According to ωB97M-V/SMD//B3LYP-D4, aqueous acid attack by H3O⁺ on cluster-modeled ZrO2 (Zr(OH)3-OZr(OH)3) with hydrolytic Zr-O bond rupture (1 further explicit water, etchant at 1 mol/L, hydrolysis) (remark: this method missed its lab check; includes the metal's uptake of water; the metal may hold too few waters; with so few waters the separated reactants lie too high, so the etchant seems too reactive; forms with a further bridge, which can be much lower, were left out) has a Gibbs energy of the transition state relative to the separated reactants (Zr-O breaks, 25 °C) of -24.2 kJ/mol and a Gibbs energy of the product complex relative to the separated reactants (25 °C) of -25.4 kJ/mol.

According to r2SCAN-D4/SMD//B3LYP-D4, the aqueous cleavage of the Sn-N bond of SnF3-NHSn(OH)3 (a cluster model of the oxidised surface of a nitride of Sn) by OH⁻ (3 further explicit waters, etchant at 1 mol/L, hydrolysis) (remark: this method missed its lab check; no saddle was found, so a constrained structure stands in for it; includes the metal's uptake of water; the metal may hold too few waters; forms with a further bridge, which can be much lower, were left out) has a Gibbs energy of the transition state relative to the separated reactants (Sn-N breaks, 25 °C) of -168.7 kJ/mol.

At the ωB97M-V/SMD//B3LYP-D4 level, the aqueous oxidation of the Ge-Ge bond of GeH3-GeH3 (a cluster model of germanium) by H2O2 with HF (3 further explicit waters, etchant at 1 mol/L, its parts already together, one-step oxidation) (remark: this method missed its lab check; probably too high, as this functional overestimates saddles with a long O-O bond) shows a Gibbs energy of the transition state relative to the separated reactants (2 Ge-O bonds form, Ge-Ge breaks, O-O breaks and H transfer, 25 °C) of 170.3 kJ/mol.